## zinc cadmium scandium oxide ZnCdSc4O8 [R3m]
GGA-PBEsol results
theoretical density: 4.579 g/cm³
average nearest-neighbor distance: 2.021 Å
length of lattice vector a: 6.296 Å
length of lattice vector c: 15.39 Å
average nearest-neighbor distance around Cd (CN = 4): 2.304 Å
average nearest-neighbor distance around Zn (CN = 4): 2.025 Å

## Ru-Ir-Co compound Ru2IrCo [P3m1], gold-on-ruthenium substitution (site 2 of 6), 5.56% Au doping
GGA-PBE results
DOS within ~0.4 eV of E_F: 1.076 states/eV per atom
spin polarisation near the Fermi level: -4.33 %
net spin magnetic moment per cell: 14.45 μB
maximum site-projected spin moment: 1.774 μB

## titanium chromium carbide TiCrC2 [R-3m], (11-20) surface plane, 4.4 Å thick
LDA results
remark: doubtful: it includes the strain energy of another functional's geometry
E_surf: 3.59 J/m^2

## Ru (elemental ruthenium), (0001) surface plane, 8.6 Å thick
GGA-PBE results
average nearest-neighbor distance: 2.593 Å
slab thickness d between the centres of the outermost atoms: 6.286 Å
minimum atomic pair distance r_min: 2.593 Å

## Pt2GeSi [P21/m], (010) surface, 5.5 Å film
GGA-PBEsol results
E_surf: 1.53 J/m^2

## Sr-Zn compound SrZn13 [Fm-3c]
GGA-PBE results
DOS within ~0.4 eV of E_F: 0.158 states/eV per atom

## Mg2CdZn2S5 [R3m], (11-20) surface, 5.9 Å film
HSEsol results
E_vac − E_CBM: 3.12 eV

## Ga2Al3Sb5 [C2], (100) surface, 14.6 Å film
PET-OMAD-S (machine-learned potential) results
E_surf: 0.82 J/m^2